Calculated properties

[rev-vdW-DF2] Ba1 N1 Na1 (P4/nmm): density = 5.06 g/cm³, energy above competing phases = 285 meV/atom
[r²SCAN] rubidium (Rb) (P6_3/mmc): density = 1.49 g/cm³, cohesive energy = 0.75 eV/atom, states at Fermi level = 0.874 per eV per atom; vs experiment: Rb (Im-3m): cohesive energy = 86 kJ/mol (sublimation enthalpy); Rb (cubic, Im-3m): density = 1.53 g/cm³
[GGA-PBEsol] phosphorus oxynitride (PON) (Pnma): density = 2.26 g/cm³
[r²SCAN] Co1 P1 Sr1 (P6_3/mmc), non-spin-polarized: density = 5.03 g/cm³, cohesive energy = 3.96 eV/atom, states at Fermi level = 1.061 per eV per atom
[vdW-DF2] bromine azide (N3Br) (Pmc2_1): density = 2.00 g/cm³
[r²SCAN] FeP3 (Im-3): density = 4.19 g/cm³, energy above competing phases = 96 meV/atom, cohesive energy = 3.99 eV/atom, states at Fermi level = 0.17 per eV per atom
[r²SCAN] Ca2 Cu1 H6 (I4/mmm): density = 2.94 g/cm³, cohesive energy = 2.88 eV/atom, states at Fermi level = 0.103 per eV per atom
[r²SCAN] Cu3 Na1 O2 (Ibam): density = 5.35 g/cm³, cohesive energy = 3.85 eV/atom
[r²SCAN+rVV10] I1 In1 Pb2 Se2 (P3m1): density = 6.98 g/cm³, energy above competing phases = 41 meV/atom, cohesive energy = 3.20 eV/atom
[r²SCAN] CaRh2PtB2 (Cmmm): density = 9.60 g/cm³, energy above competing phases = 50 meV/atom, cohesive energy = 5.83 eV/atom, states at Fermi level = 0.43 per eV per atom
[r²SCAN] Bi3 Sr1 Te4 (Pm-3m): density = 7.30 g/cm³, energy above competing phases = 153 meV/atom, cohesive energy = 2.74 eV/atom, states at Fermi level = 0.56 per eV per atom
[r²SCAN+rVV10] rubidium germanium bromide (RbGeBr3) (R-3): density = 3.58 g/cm³, energy above competing phases = 58 meV/atom, cohesive energy = 3.00 eV/atom
[r²SCAN] dimolybdenum nitride (Mo2N) (I4_1/amd): density = 9.54 g/cm³, energy above competing phases = 44 meV/atom, cohesive energy = 5.67 eV/atom, states at Fermi level = 0.67 per eV per atom; vs experiment: density = 9.3 g/cm³ (β, tetragonal)
[r²SCAN] L12 Pd3Sn (Pm-3m): density = 11.35 g/cm³, energy above competing phases = -41 meV/atom, cohesive energy = 4.39 eV/atom, states at Fermi level = 0.21 per eV per atom
[r²SCAN+rVV10] Al1 Li1 O4 Si1 (P6_422): density = 2.33 g/cm³, energy above competing phases = 37 meV/atom, cohesive energy = 6.12 eV/atom; vs experiment: Al1 Li1 O4 Si1 (α-eucryptite): density = 2.67 g/cm³
[r²SCAN] Se2 Ta1 Tl1 (P-6m2): density = 9.73 g/cm³, energy above competing phases = -2 meV/atom, cohesive energy = 4.55 eV/atom, states at Fermi level = 0.40 per eV per atom
[r²SCAN] In1 Pb2 Yb2 (Cmmm): density = 10.59 g/cm³, energy above competing phases = 28 meV/atom, cohesive energy = 2.97 eV/atom, states at Fermi level = 0.62 per eV per atom
[r²SCAN] lithium pertechnetate (LiTcO4) (Cmcm): density = 3.58 g/cm³, energy above competing phases = 6 meV/atom, cohesive energy = 4.99 eV/atom
[r²SCAN] C2 S1 Y2 (C2/m): density = 4.59 g/cm³, energy above competing phases = 7 meV/atom, cohesive energy = 6.51 eV/atom, states at Fermi level = 0.25 per eV per atom
[rev-vdW-DF2] Br1 F3 Sn1 (I4mm): density = 3.93 g/cm³, energy above competing phases = 12 meV/atom
[r²SCAN+rVV10] Na4WMo3O14 (P1): density = 4.84 g/cm³, energy above competing phases = 27 meV/atom, cohesive energy = 5.45 eV/atom
[r²SCAN] Nb1 Si1 Ti2 (I-4): density = 5.49 g/cm³, energy above competing phases = 2 meV/atom, cohesive energy = 5.66 eV/atom, states at Fermi level = 0.58 per eV per atom
[r²SCAN] Li4 Mg1 Sb2 (R-3m): density = 3.48 g/cm³, energy above competing phases = 49 meV/atom, cohesive energy = 2.54 eV/atom
[r²SCAN] H2 Se1 Y2 (P-3m1): density = 5.19 g/cm³, cohesive energy = 4.42 eV/atom, states at Fermi level = 0.133 per eV per atom
[r²SCAN] thenardite-type cadmium orthosilicate: density = 6.01 g/cm³, energy above competing phases = -13 meV/atom, cohesive energy = 4.67 eV/atom
[r²SCAN] Rh2S3 (R-3c): density = 6.14 g/cm³, energy above competing phases = -23 meV/atom, cohesive energy = 4.58 eV/atom; vs experiment: Rh2S3 (Pbcn): cohesive energy = 4.61 eV per atom; Rh2S3 (orthorhombic, Pbcn): density = 6.4 g/cm³
[r²SCAN+rVV10] Al1 Ba1 Ge1 (P6_3/mmc): density = 4.68 g/cm³, energy above competing phases = -23 meV/atom, cohesive energy = 3.93 eV/atom, states at Fermi level = 0.45 per eV per atom
[r²SCAN] Hg1 S2 Tl2 (Pbca): density = 7.11 g/cm³, energy above competing phases = 13 meV/atom, cohesive energy = 2.46 eV/atom
[r²SCAN] F2 K1 Na1 O5 Ta2 (Ima2): density = 6.03 g/cm³, cohesive energy = 6.16 eV/atom
[r²SCAN] β-NiZn (Pm-3m): density = 8.90 g/cm³, energy above competing phases = 11 meV/atom, cohesive energy = 3.31 eV/atom, states at Fermi level = 0.39 per eV per atom
[optB86b-vdW] Ge1 I3 Li1 (R-3): density = 4.69 g/cm³, energy above competing phases = 36 meV/atom
[r²SCAN] Ag1 Pd3 Sr2 (P6_3/mmc): density = 7.91 g/cm³, energy above competing phases = 20 meV/atom, cohesive energy = 3.67 eV/atom, states at Fermi level = 0.36 per eV per atom